Calculated properties

Q: What does AMSET (on HSE06's bands) give for tetragonal AgCuCdSiS₄ (I4̄, no. 82)?
A: The μn (photodiode) is 174.1 cm² V⁻¹ s⁻¹ and the hole mobility in the photodiode is 16.5 cm² V⁻¹ s⁻¹.

Task: estimate the r²SCAN+rVV10 result for NaSbI4 (C2/m).
Answer: compression modulus 13 GPa

Task: estimate the r2SCAN result for hexagonal InAl₃Te₄ (P6₃mc, no. 186).
Answer: calculated Eg (direct) 1.84 eV

Task: estimate the r2SCAN result for V7W (R-3m).
Answer: intermediate-to-maximum principal plasma frequency ratio 0.99, planar-surface αs 36 %, visible light transmittance of a film 10 nm thick 19 %, plasmonic quality factor −ε1/ε2 at 633 nm 0.00, optical reflectivity at a wavelength of 633 nm 53 % and reflectance difference between polarizations at 633 nm 0 points

Task: estimate the Eliashberg theory (on r²SCAN's linear response, with PBEsol's spin-orbit correction) result for BaPt (P63/mmc).
Answer: γ (r2SCAN, with SOC correction if any) 1.29 mJ/(mol K²), anisotropic Migdal–Eliashberg critical temperature Tc (r²SCAN, SOC-corrected where applicable) 0.0 K, λ 0.14, isotropic Eliashberg Tc 0.0 K, product λ⟨ω²⟩ of EPC constant and mean square phonon frequency in r2SCAN, with any SOC correction 10 meV² and Allen-Dynes logarithmic average frequency ωln (r2SCAN, any SOC correction included) 7.5 meV

Task: estimate the r2SCAN result for an orthorhombic Pu₂AlSi₂(121) slab (Immm, no. 71).
Answer: surface formation energy 1.1 J m⁻²

Q: What does r2SCAN give for a cubic Y₃ZrO(110) slab (Pm3̄m, no. 221) (remark: perhaps lowered by a distortion)?
A: The surface formation energy is 1.2 J m⁻².

Task: estimate the Boltzmann equation in r²SCAN+U result for normal spinel cobalt gallate (remark: without scattering by spins).
Answer: lattice thermal conductivity anisotropy κ_max/κ_min at 300 K (r2SCAN+U, BTE) 1.00, lowest directional κL at 300 K (r2SCAN+U, phonon BTE) 24.15 W m-1 K-1 and average lattice thermal conductivity at 300 K (r2SCAN+U) 24.15 W m-1 K-1
Measurements on it find a thermal conductivity of 13.4 W/(m K) (spinel, single crystal, 298 K).

Task: estimate the Boltzmann equation in PBEsol result for normal spinel magnesium aluminate (temperature: 300).
Answer: isotropic average of κph at T = 300 K from the Peierls-Boltzmann equation at the PBEsol level 33.19 W m-1 K-1, lattice thermal conductivity along the least conductive direction at 300 K (BTE, PBEsol) 33.19 W m-1 K-1, PBEsol-BTE phonon thermal conductivity anisotropy factor (maximum/minimum) at T = 300 K 1.00, average phonon linewidth-to-frequency ratio at 300 K from the Boltzmann transport equation with PBEsol 0.80 % and interband tunnelling share of κ_lat at 300 K (Boltzmann equation, PBEsol functional) 3.55 %
When it is measured, the thermal conductivity is 0.15 W/(cm K) (spinel, single crystal, 298 K).

Q: What does r2SCAN give for hexagonal AcAl₃ (P6₃/mmc, no. 194)?
A: The compression modulus is 62 GPa.

Q: What does r2SCAN give for a monoclinic Sc₂WC₂(111̄) slab (C2/c, no. 15)?
A: The surface formation energy is 2.2 J m⁻².

Task: estimate the DD-RSH-CAM with spin-orbit coupling result for monoclinic Ca₂Hf₃O₈ (C2/m, no. 12).
Answer: calculated energy by which the lowest direct gap exceeds the band gap with the DD-RSH-CAM functional 0.13 eV

Q: What does r2SCAN give for tetragonal CaAu₂Si₂ (I4/mmm, no. 139)?
A: The theoretical density is 8.64 g/cm3, the E_compound − E_competing phases is -4 meV/atom, the cohesive energy Ec is 4.16 eV/atom and the density of states at the Fermi level is 0.25 per eV per atom.

Q: What does r2SCAN give for the (211) surface of Zr4Ga5 (I4/mmm)?
A: The surface formation energy is 1.6 J m⁻².

Q: What does r2SCAN give for monoclinic La₃P₂Te (C2/m, no. 12)?
A: The reflectance difference between polarizations at 633 nm is 0 points, the average interband ε2 from 800 to 2500 nm is 1.4, the average 700–1350 nm optical absorption per particle volume for a small spherical nanoparticle in water is 11.4 μm² per μm³ and the average 400–700 nm optical absorption per particle volume for a small spherical nanoparticle in water is 8.3 μm² per μm³.

Task: estimate the Meep, on r²SCAN result for Ba2ZnTeO6 (Fm-3m) (gap: own, wavelength: 532, pitch: 239, height: 266).
Answer: flat-lens zone efficiency η under 532 nm illumination 30.1 %